Calculations on the bond-breaking step that turns adsorbed CH3CH2CH2C into adsorbed CH3CH2CHC plus hydrogen adatom on Al/Ni-terminated NiAl(110) with harmonic transition-state theory on r²SCAN+rVV10//rev-vdW-DF2 (remark: the same calculation in rev-vdW-DF2 missed its lab check on barriers) yield a log10 of the forward rate constant in s⁻¹ (200 °C) of 7.4, a log10 of the forward rate constant in s⁻¹ (300 °C) of 8.4, a log10 of the forward rate constant in s⁻¹ (400 °C) of 9.2 and a log10 of the backward rate constant in s⁻¹ (300 °C, per site at unit coverages) of 7.2.